First-principles data

compound  space group  case  method  remark  result
Pb2SnS3  Immm, no. 71  input symmetry Immm  LDA  -  G_H 37.42 GPa; E_Hill 94.20 GPa; polycrystalline Poisson's ratio ν (Hill average) 0.259; longitudinal wave speed c_L in a polycrystal 3.980 km/s; transverse sound velocity v_t of the polycrystalline aggregate 2.271 km/s; elastic-constant Debye temperature T_D 260.5 K
Ba2SnP2  Immm  -  MACE-MPA-0 (machine-learned potential)  -  ΔE_f -0.7 eV/atom
1T-HfSe2  P-3m1  -  r2SCAN  -  directionally averaged hole effective mass (harmonic mean) 0.325 m₀
TiRuIr2  P4/mmm, no. 123  -  PBEsol  without LO-TO splitting  highest optical phonon frequency at Γ 228 cm-1
FeCo6Ga3  P2_1/m, no. 11  uniaxially strained by -1.5% along [100]  MACE-MPA-0 (machine-learned potential)  -  E_strain 1.867 meV/atom; uniaxial stress (+ tensile, − compressive) -3.373 GPa
Nb2Ni  I4/mcm, no. 140  -  PET-OMat-S (machine-learned potential)  -  bulk modulus 186 GPa
MgSe2  P-3m1, no. 164  -  MACE-MPA-0 (machine-learned potential)  doubtful: it includes the strain energy of another functional's geometry  energy per atom referenced to the Pa-3 structure 422.2 meV/atom
Cu2InGa4  C2/m, no. 12  +3% biaxial strain parallel to (100)  SOGGA  doubtful  E_strain 7.038 meV/atom
FePt6Cd  P4/mmm, no. 123  -  rMS-RPBEl  -  density of states within about 0.2 eV of the Fermi energy 0.733 states/eV per atom; near-E_F spin polarization 7.24 %; largest atomic spin magnetic moment 3.410 Bohr magnetons
InGa2BP4  Imm2, no. 44  -  sX-LDA  -  calculated energy gap 0.8 eV
Sr2HgAsSb  Cmc2_1, no. 36  +1% biaxial strain parallel to (001)  r2SCAN  -  E_strain 1.551 meV/atom; mean biaxial stress (tension positive) 0.822 GPa
Ti3N2  R-3c, no. 167  -  MACE-MPA-0 (machine-learned potential)  -  cell volume per atom 11 Å3/atom
C4H20Cl6Ir2O6  P-1, no. 2  uniaxially strained by +1.5% along [100]  r2SCAN+rVV10+SOC  doubtful  m_e* 4.14 m₀
Mn2FeSi  I4/mmm, no. 139  -  PBEsol  doubtful; without LO-TO splitting  highest optical phonon frequency at Γ 376 cm-1
Hg4ZnTe5  R-3m, no. 166  -  PET-OMat-S (machine-learned potential)  -  cell volume per atom 28 Å3/atom
MnPd4Cu3Ni  Fmm2, no. 42  P = 6 GPa  PBEsol  -  cell volume per atom 13 Å3/atom
NbRu4Al3  Cmmm, no. 65  -  HISS  -  cell volume per atom 14 Å3/atom
FeRh4Zn2Sn  P4/mmm, no. 123  -  LDA  -  total magnetic moment per atom 0.5 μ_B/atom
Au6InSn  Cmmm  -  rMS-RPBEl  -  density of states within about 0.4 eV of the Fermi energy 0.345 states/eV per atom
PdSn4  Ccce, no. 68  +3% biaxial strain parallel to (001)  r2SCAN  doubtful  density of states within about 0.2 eV of the Fermi energy 0.334 states/eV per atom; E_strain 7.544 meV/atom
HfZr2Se6  P-31c, no. 163  -1% biaxial strain parallel to (0001)  HSE12s  -  calculated energy gap 0.9 eV
In7GaP5As3  P3m1, no. 156  -  M06-2X  -  calculated energy gap 3.5 eV
MnGeO2  Cmc21  -  rev-vdW-DF2  -  cell volume per atom 14 Å3/atom
Al2SnTe  I-42d, no. 122  lattice fixed to that of Al2SnSe  r2SCAN  -  stiffness matrix element C13 64.63 GPa; stiffness matrix element C33 103.7 GPa; stiffness matrix element C44 35.34 GPa; polycrystalline Poisson's ratio ν (Hill average) 0.344; longitudinal wave speed c_L in a polycrystal 4.943 km/s; transverse sound velocity v_t of the polycrystalline aggregate 2.411 km/s
Cd2Hg6S5Te3  P3m1  -  r2SCAN  -  calculated energy gap 0.0 eV
NaLu2NbO6  R3, no. 146  R3 ordered phase, 25% dissimilar pairs  MACE-MPA-0 (machine-learned potential)  -  cell volume per atom 13 Å3/atom
Kr  Im-3m, no. 229  -  LDA  -  cell volume per atom 39 Å3/atom
Zr3Pt2NiGe3  P3m1, no. 156  -  PET-OMat-S+D3(BJ) (machine-learned potential)  -  stiffness matrix element C44 63.81 GPa; polycrystalline Poisson's ratio ν (Hill average) 0.305; longitudinal wave speed c_L in a polycrystal 4.979 km/s; transverse sound velocity v_t of the polycrystalline aggregate 2.638 km/s; elastic-constant Debye temperature T_D 332.5 K
Ni2BrCl3  P1, no. 1  P1 ordered phase, 36% dissimilar pairs  rVV10  doubtful: it relaxed to a cell whose proportions differ from the given one's by over 8%  bulk modulus 25 GPa
Ba2SrRuS6  R-3, no. 148  -  r2SCAN  -  total magnetic moment per atom 0.4 μ_B/atom
NaAu5Zn  I-4m2  -  r2SCAN  -  ΔE_f -0.2 eV/atom
CoPt  R-3m, no. 166  P = 10 GPa  PBEsol+DMFT  -  largest lasting magnetic moment of any d shell in the paramagnetic regime 1.264 Bohr magnetons; largest unscreened (instantaneous) d-shell local moment 1.773 Bohr magnetons; mass enhancement factor 2.909